We ran r2SCAN on an O atom (bonded to 1 In, 1 Ga and 2 Zn at 1.93 to 2.19 Å) in InGaZnO4 (amorphous, quench rate = 270 K/ps) (sample 6, generated by quenching, no defect introduced) (remark: such values missed their lab check; a learned potential made the glass) and found that its ¹⁷O quadrupole coupling constant (C_Q) is -2.89 MHz and its electric field gradient asymmetry parameter is 0.12. We ran HSE06 on r2SCAN geometries on an O atom (bonded to 3 Ga; to 2 Ga and 1 Zn without the defect; 2.39 Å from the defect) at an O vacancy holding two H (charge 0; as two H on metals; the missing O was bonded to 1 Ga and 3 Zn; nearest metals Ga at 1.8 Å, Zn at 2.0 Å, Zn at 2.2 Å, Zn at 2.2 Å and Ga at 3.0 Å) in a-InGaZnO (In:Ga:Zn = 1:3:2) (remark: such values missed their lab check; a learned potential made the glass) and found that its ¹⁷O quadrupole coupling constant (C_Q) is 5.81 MHz. When an O atom (bonded to 3 Ga at 1.85 to 1.93 Å) (the lower in coupling of 2 such) in amorphous Ga2O3 (sample 3, generated by quenching, no defect introduced) is calculated with r2SCAN (remark: such values missed their lab check; a learned potential made the glass), the ¹⁷O quadrupole coupling constant (C_Q) is 5.47 MHz and the electric field gradient asymmetry parameter is 0.27. When an O atom (bonded to 3 Ga; 2.56 Å from the defect) at an O vacancy holding two H (charge 0; as two H on metals; the missing O was bonded to 2 Ga and 2 Zn; nearest metals Zn at 1.8 Å, Ga at 2.0 Å, Ga at 2.1 Å, Zn at 2.3 Å and Ga at 3.3 Å) in amorphous ternary oxide containing gallium and zinc in a mole ratio of 5 to 1 is calculated with HSE06 on r2SCAN geometries (remark: such values missed their lab check; a learned potential made the glass), the ¹⁷O quadrupole coupling constant (C_Q) is 6.19 MHz. We ran r2SCAN on an O atom (bonded to 3 In and 1 Ga; 2.35 Å from the defect) at interstitial H (charge -1; as H on metal; nearest metals In at 1.8 Å, Ga at 2.2 Å, Zn at 2.3 Å, In at 3.1 Å and In at 3.3 Å) in a-InGaZnO (In:Ga:Zn = 3:1:2) (remark: such values missed their lab check; a learned potential made the glass; usually not the lowest form at this charge) and found that its ¹⁷O quadrupole coupling constant (C_Q) is -3.68 MHz and its electric field gradient asymmetry parameter is 0.17. We ran HSE06 on r2SCAN geometries on an O atom (neighbours Ga at 1.83 Å (which has 4 O), Zn at 2.04 Å (4 O), In at 2.13 Å (5 O), Zn at 2.32 Å (4 O); 2.01 Å from the defect) at an O vacancy (charge +2; the missing O was bonded to 1 In, 1 Ga and 2 Zn; nearest metals Zn at 1.9 Å, In at 2.4 Å, Zn at 2.8 Å, Ga at 2.8 Å and Ga at 3.6 Å) in a-InGaZnO (In:Ga:Zn = 2:1:1) (remark: such values missed their lab check; a learned potential made the glass; includes a lasting rearrangement of the glass; the sign means little, as η is near 1) and found that its ¹⁷O quadrupole coupling constant (C_Q) is -2.70 MHz and its electric field gradient asymmetry parameter is 0.95. When an O atom (bonded to 3 In at 2.09 to 2.13 Å) in amorphous ternary oxide containing indium and gallium in a mole ratio of 1 to 1 (sample 3, generated by quenching, no defect introduced) is calculated with LAK on r2SCAN geometries (remark: such values missed their lab check; a learned potential made the glass), the ¹⁷O quadrupole coupling constant (C_Q) is 3.81 MHz. When an O atom (bonded to 2 In and 2 Zn; 3.86 Å from the defect) at an O vacancy (charge 0; the missing O was bonded to 4 Zn; nearest metals Zn at 1.7 Å, Zn at 1.9 Å, Zn at 1.9 Å, Zn at 3.0 Å and In at 3.4 Å) in a-InGaZnO (In:Ga:Zn = 1:1:4) is calculated with LAK on r2SCAN geometries (remark: such values missed their lab check; a learned potential made the glass), the ¹⁷O quadrupole coupling constant (C_Q) is -2.61 MHz.